Calculated properties

Q: What does RPBE//r2SCAN+rVV10 give for the reaction Mn* + SMe2(g) → Mn(SMe2)* at a top Mn atom (originally bonded to 5 Cl) on (101̄4) MnCl₂ (1.58 nm² cell) (remark: not checked against measurements)?
A: The ΔE_rxn for the ligand-uptake step is -0.29 eV.

Task: estimate the RPBE//r2SCAN+rVV10 result for the reaction Al(C2H5)2* + F* + Zn(C2H5)2(g) → Al(C2H5)3* + ZnF(C2H5)(g) at a top Al atom (originally bonded to 5 F) on (112̄0)-oriented α-AlF₃ (1.39 nm² cell) (remark: not checked against measurements; a state may be metastable).
Answer: ΔE_rxn for the ligand-uptake step 1.56 eV

Q: What does rev-vdW-DF2//r2SCAN+rVV10 give for the reaction Hf(OCH3)2* + F* + CH3OH(g) → Hf(OCH3)3* + HF(g) at a top Hf atom (originally bonded to 6 F; already out on the surface, 6.3 Å from its lattice site) on HfO₂(1̄11) (monoclinic, fluorinated surface, 18.3 F/nm²) (in a rebuilt form of the surface, 1.31 nm² cell) (remark: not checked against measurements; includes a rearrangement of the surface; the surface has many rebuilt forms, and lower ones may exist; the surface is metastable, as it has a lower form)?
A: The ΔE_rxn for the ligand-uptake step is 0.18 eV.

Q: What does HSE06-D3(BJ)//r2SCAN+rVV10 give for the reaction Sc(NH2)* + F* + NH3(g) → Sc(NH2)2* + HF(g) at a top Sc atom (originally bonded to 5 F) on fivefold site of ScF₃(100) (1.62 nm² cell) (remark: not checked against measurements; includes a rearrangement of the surface)?
A: The ΔE_rxn for the ligand-uptake step is 1.17 eV.

Q: What does RPBE//r2SCAN+rVV10 give for the reaction HfI2* + F* + HI(g) → HfI3* + HF(g) at a top Hf atom (originally bonded to 6 F) on amorphous HfOF2 (1.39 nm² cell) (remark: not checked against measurements; a state may be metastable; one site of one small amorphous model)?
A: The ΔE_rxn for the ligand-uptake step is 0.33 eV.

Q: What does HSE06-D3(BJ)//r2SCAN+rVV10 give for the reaction Mg* + F* + NH3(g) → Mg(NH2)* + HF(g) at a top Mg atom (originally bonded to 5 F) on (110) MgF₂ (1.58 nm² cell) (remark: not checked against measurements; a state may be metastable)?
A: The ΔE_rxn for the ligand-uptake step is 1.77 eV.

Task: estimate the r2SCAN+rVV10 result for the reaction Pd(OH)* + Cl* + H2O(g) → Pd(OH)2* + HCl(g) at a top Pd atom (originally bonded to 4 Cl) on α-PdCl2(110) (1.55 nm² cell) (remark: not checked against measurements).
Answer: ΔE_rxn for the ligand-uptake step 0.76 eV

Q: What does rev-vdW-DF2//r2SCAN+rVV10 give for the reaction La* + Cl* + HBr(g) → LaBr* + HCl(g) at a top La atom (originally bonded to 8 Cl) on LaCl3(10-10) (1.96 nm² cell) (remark: not checked against measurements)?
A: The ΔE_rxn for the ligand-uptake step is -0.07 eV.

Q: What does r2SCAN+rVV10 give for the reaction Al(SCH3)* + F* + CH3SH(g) → Al(SCH3)2* + HF(g) at a top Al atom (originally bonded to 3 F and 3 O) on surface-fluorinated α-Al₂O₃(0001), 10.2 F nm⁻² (in a rebuilt form of the surface, 1.37 nm² cell) (remark: not checked against measurements; the surface has many rebuilt forms, and lower ones may exist)?
A: The ΔE_rxn for the ligand-uptake step is 0.59 eV.

Q: What does HSE06-D3(BJ)//r2SCAN+rVV10 give for the reaction Ga* + F* + Ga(NMe2)3(g) → Ga(NMe2)* + GaF(NMe2)2(g) at the added Ga atom (originally bonded to 6 F) on GaF₃(011̄2) with a single GaF₃ unit added (2.01 nm² cell) (remark: not checked against measurements; a state may be metastable)?
A: The ΔE_rxn for the ligand-uptake step is -1.07 eV.

Q: What does ωB97M-V//r2SCAN+rVV10 give for the reaction Sr* + NH3(g) → Sr(NH3)* at a top Sr atom (originally bonded to 7 F) on (111) SrF₂ (1.29 nm² cell) (remark: not checked against measurements)?
A: The ΔE_rxn for the ligand-uptake step is -0.54 eV.

Q: What does ωB97M-V//r2SCAN+rVV10 give for the reaction Y* + F* + HCl(g) → YCl* + HF(g) at the added Y atom (originally bonded to 6 F) on YF₃(010) with a single YF₃ unit added (1.66 nm² cell) (remark: not checked against measurements)?
A: The ΔE_rxn for the ligand-uptake step is 0.02 eV.

Task: estimate the ωB97M-V//r2SCAN+rVV10 result for the reaction Sn(CH3)2* + F* + CH4(g) → Sn(CH3)3* + HF(g) at a top Sn atom (originally bonded to 5 O and 1 F) on fluorine-terminated rutile SnO₂(110) at 9.3 F nm⁻² (1.29 nm² cell) (remark: not checked against measurements; a state may be metastable; sensitive to the slab's thickness).
Answer: ΔE_rxn for the ligand-uptake step 1.44 eV

Q: What does r2SCAN+rVV10 give for the reaction Cu* + Cl* + CH3OH(g) → Cu(OCH3)* + HCl(g) at a top Cu atom (originally bonded to 3 Cl) on CuCl(110) (1.60 nm² cell) (remark: not checked against measurements; the whole slab distorted, so it may not be the real surface)?
A: The ΔE_rxn for the ligand-uptake step is 0.92 eV.

Q: What does RPBE//r2SCAN+rVV10 give for the reaction Ba* + F* + C2H6(g) → Ba(C2H5)* + HF(g) at a top Ba atom (originally bonded to 7 F) on (111) BaF₂ (1.48 nm² cell) (remark: not checked against measurements)?
A: The ΔE_rxn for the ligand-uptake step is 3.48 eV.

Q: What does rev-vdW-DF2//r2SCAN+rVV10 give for the reaction MgCl* + F* + HCl(g) → MgCl2* + HF(g) at a top Mg atom (originally bonded to 3 O and 3 F) on fluorinated MgO(111), with 13.1 F per nm² (1.22 nm² cell) (remark: not checked against measurements; a state may be metastable)?
A: The ΔE_rxn for the ligand-uptake step is 0.89 eV.

Q: What does rev-vdW-DF2//r2SCAN+rVV10 give for the reaction Ga(tfac)* + Htfac(g) → Ga(tfac)2* + H* (on O) (tfac = trifluoroacetylacetonate) at a top Ga atom (originally bonded to 3 O) on clean β-Ga₂O₃(010) (1.37 nm² cell) (remark: not checked against measurements; a state may be metastable; crowded by its periodic images; the surface is metastable, as it has a lower form)?
A: The ΔE_rxn for the ligand-uptake step is -2.15 eV.

Task: estimate the r2SCAN+rVV10 result for the reaction Co(PEt3)* + PEt3(g) → Co(PEt3)2* at the added Co atom (originally bonded to 4 Cl) on CoCl₂(101̄4) with a single CoCl₂ unit added (1.49 nm² cell) (remark: not checked against measurements; another spin state is close in energy).
Answer: ΔE_rxn for the ligand-uptake step -1.33 eV

Task: estimate the ωB97M-V//r2SCAN+rVV10 result for the reaction La(acnac)2* + Hacnac(g) → La(acnac)3* + H* (on O) (acnac = 4-iminopent-2-en-2-olate) at a top La atom (originally bonded to 6 O) on pristine hexagonal La₂O₃(0001) (1.20 nm² cell) (remark: not checked against measurements; a state may be metastable; crowded by its periodic images).
Answer: ΔE_rxn for the ligand-uptake step -1.56 eV

Q: What does HSE06-D3(BJ)//r2SCAN+rVV10 give for the reaction GaBr* + Cl* + HBr(g) → GaBr2* + HCl(g) at a top Ga atom (originally bonded to 3 N and 2 Cl) on GaN(0001) with 75 % Cl coverage relative to top-layer Ga (1.05 nm² cell) (remark: not checked against measurements; the polar slab has an unscreened field)?
A: The ΔE_rxn for the ligand-uptake step is -0.15 eV.

Q: What does rev-vdW-DF2//r2SCAN+rVV10 give for the reaction Zr(CF3COO)* + F* + CF3COOH(g) → Zr(CF3COO)2* + HF(g) at the added Zr atom (originally bonded to 6 F) on β-phase ZrF₄(100) with a single added ZrF₄ unit (1.54 nm² cell) (remark: not checked against measurements)?
A: The ΔE_rxn for the ligand-uptake step is -0.31 eV.

Task: estimate the ωB97M-V//r2SCAN+rVV10 result for the reaction Ni(NH3)* + NH3(g) → Ni(NH3)2* at a top Ni atom (originally bonded to 5 F) on NiF2(110) (1.20 nm² cell) (remark: not checked against measurements).
Answer: ΔE_rxn for the ligand-uptake step -0.15 eV

Q: What does r2SCAN+rVV10 give for the reaction Cu(CH3COO)* + Cl* + CH3COOH(g) → Cu(CH3COO)2* + HCl(g) at a top Cu atom (originally bonded to 4 Cl) on (001) CuCl₂ (1.67 nm² cell) (remark: not checked against measurements; a lower magnetic state may exist)?
A: The ΔE_rxn for the ligand-uptake step is 0.41 eV.

Q: What does r2SCAN+rVV10 give for the reaction Ca* + F* + HCOOH(g) → Ca(HCOO)* + HF(g) at a top Ca atom (originally bonded to 7 F) on CaF2(111) (1.52 nm² cell) (remark: not checked against measurements)?
A: The ΔE_rxn for the ligand-uptake step is 0.13 eV.

Q: What does r2SCAN+rVV10 give for the reaction Zn(hfac)* + F* + Hhfac(g) → Zn(hfac)2* + HF(g) at a top Zn atom (originally bonded to 5 F) on ZnF2(101) (1.32 nm² cell) (remark: not checked against measurements; a state may be metastable)?
A: The ΔE_rxn for the ligand-uptake step is -0.36 eV.

Q: What does r2SCAN+rVV10 give for the reaction Pb* + F* + SiH4(g) → PbH* + SiH3F(g) at a top Pb atom (originally bonded to 7 F) on β-PbF2(111) (1.35 nm² cell) (remark: not checked against measurements; may include a rearrangement of the surface)?
A: The ΔE_rxn for the ligand-uptake step is 0.53 eV.

Q: What does RPBE//r2SCAN+rVV10 give for the reaction Sn(acnac)* + F* + Hacnac(g) → Sn(acnac)2* + HF(g) (acnac = 4-iminopent-2-en-2-olate) at a top Sn atom (originally bonded to 6 F) on (001) SnF₄ (1.65 nm² cell) (remark: not checked against measurements)?
A: The ΔE_rxn for the ligand-uptake step is -0.22 eV.

Task: estimate the RPBE//r2SCAN+rVV10 result for the reaction Hf(C2H5)3* + F* + Zn(C2H5)2(g) → Hf(C2H5)4* + ZnF(C2H5)(g) at a top Hf atom (originally bonded to 6 F) on glassy HfF₄ (1.39 nm² cell) (remark: not checked against measurements; one site of one small amorphous model).
Answer: ΔE_rxn for the ligand-uptake step 1.15 eV

Task: estimate the HSE06-D3(BJ)//r2SCAN+rVV10 result for the reaction In* + NMe3(g) → In(NMe3)* at a top In atom (originally bonded to 6 F) on InF3(01-12) (1.17 nm² cell) (remark: not checked against measurements; a state may be metastable).
Answer: ΔE_rxn for the ligand-uptake step -1.16 eV

Task: estimate the ωB97M-V//r2SCAN+rVV10 result for the reaction In* + F* + Htfac(g) → In(tfac)* + HF(g) (tfac = trifluoroacetylacetonate) at a top In atom (originally bonded to 3 O and 3 F) on fluorinated bixbyite In₂O₃(111), F areal density 3.4 × 10¹⁴ cm⁻² (1.78 nm² cell) (remark: not checked against measurements; a state may be metastable).
Answer: ΔE_rxn for the ligand-uptake step -0.35 eV

Task: estimate the HSE06-D3(BJ)//r2SCAN+rVV10 result for the reaction Si* + CF3COOH(g) → Si(CF3COO)* + H* (on O) at a top Si atom (originally bonded to 4 O) on a-SiO₂ with 1.4 free OH/nm² (1.45 nm² cell) (remark: not checked against measurements; a state may be metastable; one patch of a glass that a learned potential made; the site is in a strained three-membered ring; the surface is metastable, as it has a lower form).
Answer: ΔE_rxn for the ligand-uptake step -1.83 eV

Q: What does ωB97M-V//r2SCAN+rVV10 give for the reaction Ni* + Htfac(g) → Ni(tfac)* + H* (on O) (tfac = trifluoroacetylacetonate) at a top Ni atom (originally bonded to 5 O) on adsorbate-free NiO(100) (1.38 nm² cell) (remark: not checked against measurements)?
A: The ΔE_rxn for the ligand-uptake step is -1.70 eV.